InAs (F-43m) with Te on 1.56% of the As sites (2.8×10²⁰ cm⁻³), periodic array of neutral dopants, at the undoped r2SCAN+rVV10 lattice, no spin-orbit coupling by DFT (r2SCAN) (remark: not checked against measurements) => calculated host bandgap before doping 0.128 eV